Simulation summary

We ran r2SCAN on Ca4RhO6 (space group R-3c) and found that its mean Bader charge (Ca) is 1.56 e, its mean Bader charge (Rh) is 1.47 e and its mean Bader charge (O) is -1.28 e.
We ran r2SCAN+rVV10 on monoclinic C$_6$H$_{16}$N$_4$O$_6$ (space group P2$_1$/c) and found that its mean Bader charge (C) is 0.18 e, its mean Bader charge (H) is 0.18 e, its mean Bader charge (O) is -0.58 e and its mean Bader charge (N) is -0.12 e.
When orthorhombic AuBaP (space group Cmcm) is calculated with r2SCAN+rVV10, the mean Bader charge (Ba) is 1.38 e, the mean Bader charge (Au) is -0.47 e and the mean Bader charge (P) is -0.91 e.
When orthorhombic CoGe$_2$Tm (space group Cmcm) is calculated with r2SCAN, the mean Bader charge (Tm) is 1.66 e, the mean Bader charge (Co) is -0.60 e and the mean Bader charge (Ge) is -0.53 e.
We ran r2SCAN+rVV10 on monoclinic InTe$_2$Y (space group P2/m) and found that its mean Bader charge (Y) is 1.84 e, its mean Bader charge (In) is 0.54 e and its mean Bader charge (Te) is -1.19 e.
When tetragonal TlPb$_2$Br$_5$ (thallium dilead pentabromide) (space group I4/mcm) is calculated with r2SCAN+rVV10, the mean Bader charge (Tl) is 0.73 e, the mean Bader charge (Pb) is 1.19 e and the mean Bader charge (Br) is -0.62 e.
We ran r2SCAN+rVV10 on KBeCl3 (space group C2/m) and found that its mean Bader charge (K) is 0.88 e, its mean Bader charge (Be) is 1.72 e and its mean Bader charge (Cl) is -0.87 e.
We ran r2SCAN on tetragonal PdSiSn$_2$Sr (space group I4mm) and found that its mean Bader charge (Sr) is 1.41 e, its mean Bader charge (Pd) is -1.01 e, its mean Bader charge (Sn) is 0.02 e and its mean Bader charge (Si) is -0.43 e.
When orthorhombic Fr$_2$Ni$_3$Se$_4$ (space group Fmmm) is calculated with r2SCAN+rVV10, the mean Bader charge (Fr) is 0.78 e, the mean Bader charge (Ni) is 0.34 e and the mean Bader charge (Se) is -0.65 e.
When monoclinic C$_6$I$_{17}$Nd$_{12}$ (space group C2/c) is calculated with r2SCAN+rVV10, the mean Bader charge (Nd) is 1.67 e, the mean Bader charge (C) is -1.38 e and the mean Bader charge (I) is -0.69 e.
When orthorhombic Au$_3$Ga$_3$La (space group Pmmn) is calculated with r2SCAN, the mean Bader charge (La) is 1.65 e, the mean Bader charge (Au) is -0.95 e and the mean Bader charge (Ga) is 0.40 e.
When Ca2PdSn6 (space group Amm2) is calculated with r2SCAN, the mean Bader charge (Ca) is 1.40 e, the mean Bader charge (Pd) is -1.01 e and the mean Bader charge (Sn) is -0.30 e.
We ran r2SCAN+rVV10 on trigonal B$_2$F$_2$GeO$_3$ (space group P31m) and found that its mean Bader charge (Ge) is 1.48 e, its mean Bader charge (B) is 2.46 e, its mean Bader charge (O) is -1.56 e and its mean Bader charge (F) is -0.86 e.
We ran r2SCAN on monoclinic N$_6$NbTaTh$_2$ (space group P2$_1$/c) and found that its mean Bader charge (Th) is 2.50 e, its mean Bader charge (Ta) is 2.63 e, its mean Bader charge (Nb) is 2.49 e and its mean Bader charge (N) is -1.69 e.
We ran r2SCAN on ZrPtAl (space group Pnma) and found that its mean Bader charge (Zr) is 1.71 e, its mean Bader charge (Pt) is -3.45 e and its mean Bader charge (Al) is 1.75 e.
When monoclinic BeCs$_2$O$_2$ (space group C2/m) is calculated with r2SCAN, the mean Bader charge (Cs) is 0.81 e, the mean Bader charge (Be) is 1.72 e and the mean Bader charge (O) is -1.67 e.
We ran r2SCAN on Nb3B2S (space group P63/mmc) and found that its mean Bader charge (Nb) is 1.43 e, its mean Bader charge (B) is -1.54 e and its mean Bader charge (S) is -1.22 e.
We ran r2SCAN on monoclinic O$_3$Sr$_2$Zn (space group C2/c) and found that its mean Bader charge (Sr) is 1.56 e, its mean Bader charge (Zn) is 1.16 e and its mean Bader charge (O) is -1.43 e.
We ran r2SCAN on tetragonal CuIn$_8$Sr$_2$ (space group P4/mmm) and found that its mean Bader charge (Sr) is 1.24 e, its mean Bader charge (Cu) is -0.39 e and its mean Bader charge (In) is -0.26 e.
When trigonal AlO$_6$SnTa (space group P-31c) is calculated with r2SCAN, the mean Bader charge (Al) is 2.60 e, the mean Bader charge (Sn) is 2.65 e, the mean Bader charge (Ta) is 3.04 e and the mean Bader charge (O) is -1.38 e.
When tetragonal Ba$_2$PdRh$_3$Sb$_4$ (space group P-4m2) is calculated with r2SCAN, the mean Bader charge (Ba) is 1.27 e, the mean Bader charge (Rh) is -0.71 e, the mean Bader charge (Pd) is -0.51 e and the mean Bader charge (Sb) is 0.02 e.
We ran r2SCAN on monoclinic O$_4$Se$_3$Yb$_4$ (space group C2/m) and found that its mean Bader charge (Yb) is 2.01 e, its mean Bader charge (O) is -1.40 e and its mean Bader charge (Se) is -0.81 e.
We ran r2SCAN+rVV10 on tetragonal OSeSr$_2$ (space group P4/nmm) and found that its mean Bader charge (Sr) is 1.52 e, its mean Bader charge (O) is -1.51 e and its mean Bader charge (Se) is -1.53 e.
We ran r2SCAN+rVV10 on monoclinic As$_2$BRb$_3$ (space group C2/c) and found that its mean Bader charge (Rb) is 0.76 e, its mean Bader charge (B) is -0.29 e and its mean Bader charge (As) is -1.00 e.
When hexagonal As$_2$Mg$_2$Ni (space group P6$_3$/mmc) is calculated with r2SCAN, the mean Bader charge (Mg) is 1.65 e, the mean Bader charge (Ni) is -0.32 e and the mean Bader charge (As) is -1.49 e.
When sodium scandium fluoride (NaSc4F12) (space group No. 139) is calculated with r2SCAN, the mean Bader charge (Na) is 0.92 e, the mean Bader charge (Sc) is 2.15 e and the mean Bader charge (F) is -0.79 e.
We ran r2SCAN on rhombohedral Ca$_6$HN$_6$Tc$_2$ (space group R-3) and found that its mean Bader charge (Ca) is 1.44 e, its mean Bader charge (Tc) is 1.03 e, its mean Bader charge (N) is -1.65 e and its mean Bader charge (H) is -0.80 e.
When orthorhombic Al$_4$La$_3$Ni (space group Pmmn) is calculated with r2SCAN, the mean Bader charge (La) is 1.20 e, the mean Bader charge (Ni) is -1.83 e and the mean Bader charge (Al) is -0.44 e.
When monoclinic F$_6$HfMn (space group C2/m) is calculated with r2SCAN+U+rVV10, the mean Bader charge (Mn) is 1.68 e, the mean Bader charge (Hf) is 2.92 e and the mean Bader charge (F) is -0.77 e.
When tetragonal Au$_2$InLa$_2$ (space group P4/mbm) is calculated with r2SCAN, the mean Bader charge (La) is 1.53 e, the mean Bader charge (Au) is -1.31 e and the mean Bader charge (In) is -0.44 e.
We ran r2SCAN on β-LaSc3(BO3)4 (space group R32) and found that its mean Bader charge (La) is 2.23 e, its mean Bader charge (Sc) is 2.19 e, its mean Bader charge (B) is 2.41 e and its mean Bader charge (O) is -1.54 e.
We ran r2SCAN on Zr3WMn8 (space group P1) and found that its mean Bader charge (Zr) is 1.28 e, its mean Bader charge (W) is -0.61 e and its mean Bader charge (Mn) is -0.40 e.